Calculated properties

rev-vdW-DF2//r2SCAN+rVV10 gives the reaction Ni* + Cl* + CH3COOH(g) → Ni(CH3COO)* + HCl(g) at a top Ni atom (originally bonded to 5 Cl) on NiCl2(10-14) (1.44 nm² cell) (remark: not checked against measurements) a reaction energy for uptake of the ligand of 0.36 eV.
r2SCAN+rVV10 gives the reaction Sn(NMe2)* + F* + HNMe2(g) → Sn(NMe2)2* + HF(g) at a top Sn atom (originally bonded to 6 F) on SnF4(001) (1.65 nm² supercell) (remark: not checked against measurements; a state may be metastable) a reaction energy for uptake of the ligand of 0.46 eV.
r2SCAN+rVV10 gives the reaction In* + Hacac(g) → In(acac)* + H* (on O) at a top In atom (originally bonded to 5 O) on In2O3 (bixbyite), (111) surface, no adsorbates (1.78 nm² supercell) (remark: not checked against measurements; a state may be metastable) a reaction energy for uptake of the ligand of -2.26 eV.
r2SCAN+rVV10 gives the reaction Al(acac)2* + F* + Sn(acac)2(g) → Al(acac)3* + SnF(acac)(g) at a top Al atom (originally bonded to 2 O and 2 F) on a-Al2O3 with an areal fluorine density of 7.2×10¹⁴ cm⁻² (1.11 nm² supercell) (remark: not checked against measurements; a state may be metastable; crowded by its periodic images; one patch of a glass that a learned potential made; the surface is metastable, as it has a lower form) a reaction energy for uptake of the ligand of 0.35 eV.
RPBE//r2SCAN+rVV10 predicts that the reaction Hf* + F* + SiI4(g) → HfI* + SiFI3(g) at a top Hf atom (originally bonded to 6 F) on HfF4 in amorphous form (1.39 nm² supercell) (remark: not checked against measurements; one site of one small amorphous model) has a reaction energy for uptake of the ligand of 0.10 eV.
r2SCAN+rVV10 predicts that the reaction Zn* + F* + H2(g) → ZnH* + HF(g) at a top Zn atom (originally bonded to 4 F and 1 O) on fluorinated wz-ZnO(10-10), 11.9 F nm⁻² (1.34 nm² supercell) (remark: not checked against measurements; a state may be metastable; the surface is metastable, as it has a lower form) has a reaction energy for uptake of the ligand of 1.10 eV.
ωB97M-V//r2SCAN+rVV10 gives the reaction Zr(py)* + pyridine(g) → Zr(py)2* (py = pyridine) at a top Zr atom (originally bonded to already come out onto the surface, 6.4 Å from its site, and has 6 F) on fluorinated monoclinic ZrO2(-111), with 18.0 F per nm² (in a rebuilt form of the surface, 1.33 nm² cell) (remark: not checked against measurements; crowded by its periodic images; includes a rearrangement of the surface; the surface has many rebuilt forms, and lower ones may exist; the surface is metastable, as it has a lower form) a reaction energy for uptake of the ligand of -1.84 eV.
r2SCAN+rVV10 predicts that the reaction ScCl* + F* + SiCl4(g) → ScCl2* + SiFCl3(g) at a top Sc atom (originally bonded to 5 F) on ScF3(100) at its fivefold site (1.62 nm² cell) (remark: not checked against measurements; a state may be metastable) has a reaction energy for uptake of the ligand of -0.24 eV.
RPBE//r2SCAN+rVV10 predicts that the reaction AlBr* + F* + SiBr4(g) → AlBr2* + SiFBr3(g) at the added Al atom (originally bonded to 5 F) on α-AlF3(01-12) with a single AlF3 ad-unit (1.92 nm² supercell) (remark: not checked against measurements; a state may be metastable) has a reaction energy for uptake of the ligand of 0.11 eV.
ωB97M-V//r2SCAN+rVV10 gives the reaction InH* + F* + SiH4(g) → InH2* + SiH3F(g) at a top In atom (originally bonded to 6 F) on InF3(01-12) (1.17 nm² supercell) (remark: not checked against measurements; a state may be metastable) a reaction energy for uptake of the ligand of -0.29 eV.
RPBE//r2SCAN+rVV10 gives the reaction Zr(OCH3)2* + F* + Si(CH3)3(OCH3)(g) → Zr(OCH3)3* + SiF(CH3)3(g) at a top Zr atom (originally bonded to 6 F) on (100) face of β-ZrF4 (1.54 nm² supercell) (remark: not checked against measurements; a state may be metastable) a reaction energy for uptake of the ligand of 0.33 eV.
r2SCAN+rVV10 gives the reaction Ga(acac)2* + F* + Hacac(g) → Ga(acac)3* + HF(g) at a top Ga atom (originally bonded to 5 F) on GaF3(01-12) at its fivefold site (2.01 nm² cell) (remark: not checked against measurements; a state may be metastable) a reaction energy for uptake of the ligand of 1.12 eV.